Q: What does r²SCAN + transition-state theory with r²SCAN vibrations give for orthorhombic PdSi (Pnma, No. 62) (0.2 at.% Pd-rich) (remark: this method missed its lab check on diffusion in compounds; a lower path may exist)?
A: The E<sub>a</sub> of the net-transport (non-tracer) diffusivity of Pd along b at 300 °C is 0.87 eV, the log10 of the mass-transport (non-tracer) diffusion coefficient of Pd along the b axis in cm²/s at 100 °C is -18.6, the log10 of the mass-transport (non-tracer) diffusion coefficient of Pd along the b axis in cm²/s at 300 °C is -14.5, the log10 of the mass-transport (non-tracer) diffusion coefficient of Pd along the b axis in cm²/s at 400 °C is -13.4, the D<sub>0</sub>,b(Pd), net-transport diffusion coefficient, not tracer is 1e-07 cm²/s and the activation volume ΔV* of the net-transport diffusion coefficient of Pd along b (not the tracer coefficient) is -0.95 atomic volumes.